compound; symmetry; case; functional; remark; result; lab value
ScGaS3; P31c; (10-11) surface; r2SCAN+rVV10; perhaps lowered by a distortion; surface energy 0.91 J/m2; -
monoclinic La4Gd2O9; C2/m; (20-1) surface, slab: large; the study of adsorption in HSE06 (starting from r2SCAN's structures); -; adsorption energy of OH by HSE06 1.79 eV; -
triclinic Zn3BeAlAsS4; P1; -; r2SCAN with spin-orbit coupling; -; band gap with spin-orbit coupling in r2SCAN 2.90 eV; -
triclinic Ba6Cm2Mo3O18; P-1; -; r2SCAN+U; -; "shear modulus 44 GPa; Young's modulus 117 GPa"; -
trigonal WTeSe; P31c; -; rev-vdW-DF2; -; density 9.02 g/cm³; -
monoclinic Y5NbWO12; C2; -; r²SCAN; -; bulk modulus 168 GPa; -
monoclinic Cu6IrO8; P2/m; -; r²SCAN; -; magnetic moment 0.03 μB/atom; -
Sc7C2O6; R-3m; -; r²SCAN; -; magnetic moment 0.00 μB/atom; -
monoclinic Mn2Fe6GeAs7; Pm; (10-1) surface; RPBE; on the second side of (10−1), next to Fe; energy of H2's fragments side by side in RPBE -0.13 eV; -
orthorhombic Re3MnIr4; Pmma; -; r²SCAN; -; "root-mean-square Fermi velocity 4.23 10⁵ m/s; plasma frequency along a 4.08 eV; plasma frequency along b 4.99 eV; plasma frequency along c 1.77 eV"; -
tetragonal CaTiN2; P4/nmm; (001) surface; r²SCAN; -; surface energy 1.07 J/m2; -
rhombohedral Nb2BS2; R-3m; (0001) surface; r2SCAN+rVV10; -; surface energy 0.22 J/m2; -
monoclinic SrMgCdP2; P2_1/m; -; HSE06 with spin-orbit coupling; -; calculated band gap 1.87 eV; -
monoclinic Hg2(OH)F3·H2O; P2_1/m; -; r2SCAN+rVV10; -; magnetic moment 0.00 μB/atom; -
KNaTa2O6; R3m; -; HSE06; -; "calculated least direct gap 3.78 eV; calculated band gap with spin-orbit coupling 3.65 eV; density 6.92 g/cm³; energy above competing phases 11 meV/atom"; -
LiBiO3; R-3; -; r2SCAN+rVV10; -; volume 12.2 Å³/atom; -
tetragonal CsBe4P3; P4/mmm; (001) surface; r²SCAN; may be polar; surface energy 1.21 J/m2; -
trigonal CoRuAu; P3m1; -; r²SCAN; the magnetic order is undecided; "largest atomic moment 2.06 μB; magnetisation 0.51 T; size of the spin polarisation at Fermi level 24 %; lead of parallel spins over the best other order 0.0 meV per magnetic atom"; -
tetragonal Hg2CdZnS4; I-42m; -; HSE06; -; calculated least direct gap 1.37 eV; -
monoclinic HfTaO3N; P2_1; -; HSE06; -; formation energy -2.78 eV/atom; -
AgBi2Te4; R-3m; -; r2SCAN+rVV10; -; formation energy -0.16 eV/atom; -
hexagonal Al2SiB2; P6_3cm; -; r²SCAN; -; formation energy -0.03 eV/atom; -
monoclinic Ti3TaVO11; P2_1/m; -; r2SCAN+rVV10; -; "shear modulus 60 GPa; Young's modulus 153 GPa"; -
α-Si3N4; -; (11-20) surface; r²SCAN; may be polar; surface energy 2.71 J/m2; Si3N4 (phase not stated): mean surface energy 1.8 J/m² (clean powder surface)